First-principles data

According to HSE, the (Zn_{Sn}–Nb_{Sn}) defect complex in rutile SnO2 (charge 0, spin 1/2, about Cs symmetry, nucleus: Sn with 6 O at 2.05 to 2.07 Å, 4.8 Å from the atom with the most spin, mean of 2 alike) (remark: the isotropic part lacks core polarization) has a Fermi contact term of the ¹¹⁹Sn hyperfine interaction of 12.3 MHz and an A_dip(¹¹⁹Sn) (A∥ = A_iso + 2A_dip) of -0.81 MHz.